First-principles data

gas-phase reaction RuCp(allyl)(CO) → Ru(allyl)(CO) + Cp by ωB97M(2)//PBE0-D3(BJ) (remark: not checked against measurements; far from the other functionals) -> bond dissociation enthalpy at 298 K 480.4 kJ/mol
gas-phase reaction SiF3(NC4H8) → SiF3 + NC4H8, NC4H8: pyrrolidino by ωB97M-V//PBE0-D3(BJ) (remark: not checked against measurements) -> bond dissociation enthalpy at 298 K 440.9 kJ/mol, Gibbs energy of reaction at 298 K and 1 bar 389 kJ/mol, Gibbs energy of reaction at 500 K and 1 bar 351 kJ/mol, Gibbs energy of reaction at 700 K and 1 bar 313 kJ/mol
gas-phase reaction TiCl3(OMe) → TiCl2(OMe) + Cl by PBE0-D3(BJ) -> bond dissociation enthalpy at 298 K 383.9 kJ/mol, reaction entropy at 298 K and 1 bar 158 J/(mol K)
gas-phase reaction GeMe3(NSi2H6) → GeMe3 + NSi2H6, NSi2H6: disilylamido by ωB97M-V//PBE0-D3(BJ) (remark: not checked against measurements) -> bond dissociation enthalpy at 298 K 406.5 kJ/mol, Gibbs energy of reaction at 298 K and 1 bar 348 kJ/mol, Gibbs energy of reaction at 500 K and 1 bar 309 kJ/mol, Gibbs energy of reaction at 700 K and 1 bar 271 kJ/mol